Calculated properties

compound & symmetry & functional & electron effective mass m$_n$* (density of states) [m₀] & conduction band effective density of states N$_c$ at 300 K [per cm³] & energy separation to the next conduction band [eV] & effective hole mass [m₀] & m*$_{DOS}$,h [m₀] & effective valence band density of states (300 K) [per cm³] \\
\hline
C11H10O3 & P21 & r2SCAN+rVV10 & 5.7 & 3.4e+20 & 0.21 & 1.9 & 2.1 & 7.6e+19 \\
monoclinic Rb$_4$Re$_6$S$_{13}$ & No. 15 & r2SCAN+rVV10 & 3.5 & 1.6e+20 & 0.00 & 1.8 & 2.2 & 8.1e+19 \\